Calculated properties

formula	symmetry	case	functional	remark	result
CdSnSeTe	-	2D form	PET-OMat-S (machine-learned potential)	-	minimum optical phonon frequency ω_min at the Γ point (imaginary modes negative) 23.77 cm-1
Co6Ni2AgAl6	#69	-	PET-OMat-S (machine-learned potential)	-	minimum optical phonon frequency ω_min at the Γ point (imaginary modes negative) 98.39 cm-1
Mn3FeCo4	#123	-	r²SCAN	-	minimum optical phonon frequency ω_min at the Γ point (imaginary modes negative) 116.3 cm-1
LiGeBiS3	#156	-	MACE-MPA-0 (machine-learned potential)	-	minimum optical phonon frequency ω_min at the Γ point (imaginary modes negative) 59.31 cm-1
zinc silicon nitride (ZnSiN2)	#187	-	rev-vdW-DF2	-	minimum optical phonon frequency ω_min at the Γ point (imaginary modes negative) -225.5 cm-1
Ca7Bi3O2	#139	-	r²SCAN	-	minimum optical phonon frequency ω_min at the Γ point (imaginary modes negative) 46.14 cm-1
Ti2Ta3Hf3	#71	-	SevenNet-0 (machine-learned potential)	-	minimum optical phonon frequency ω_min at the Γ point (imaginary modes negative) 27.41 cm-1
CS2	Cmce	at 1 GPa	HSE06+D3	-	minimum optical phonon frequency ω_min at the Γ point (imaginary modes negative) 35.57 cm-1
HgCdS2	#160	-	PET-OMAD-S (machine-learned potential)	-	minimum optical phonon frequency ω_min at the Γ point (imaginary modes negative) 29.83 cm-1
Mn2CoZnC	P4/mmm	-	PET-OMat-S (machine-learned potential)	-	minimum optical phonon frequency ω_min at the Γ point (imaginary modes negative) 157.1 cm-1
CdZn5S5Se	#156	-	PET-OMAD-S (machine-learned potential)	-	minimum optical phonon frequency ω_min at the Γ point (imaginary modes negative) 34.23 cm-1
Ba2PtCoSb2	#187	-	HSE06	doubtful	minimum optical phonon frequency ω_min at the Γ point (imaginary modes negative) -301.6 cm-1
MnPd2	#63	-	r²SCAN	not the ground state	minimum optical phonon frequency ω_min at the Γ point (imaginary modes negative) 35.12 cm-1
Sr4PBiSe	#107	-	GGA-PBEsol	-	minimum optical phonon frequency ω_min at the Γ point (imaginary modes negative) -70.32 cm-1
Mg2LuBiO6	#146	-	GGA-PBEsol	-	minimum optical phonon frequency ω_min at the Γ point (imaginary modes negative) 139.1 cm-1; orientationally averaged electronic relative permittivity εr,∞ 4.871; direction-averaged n(0) 2.207
Mg2Ga2O5	#194	-	GGA-PBEsol	-	minimum optical phonon frequency ω_min at the Γ point (imaginary modes negative) 48.93 cm-1; orientationally averaged electronic relative permittivity εr,∞ 3.754; R at 589 nm 11.89 %; 589 nm refractive index 2.053; extinction coefficient k at 589 nm 0.000; 193 nm refractive index 2.235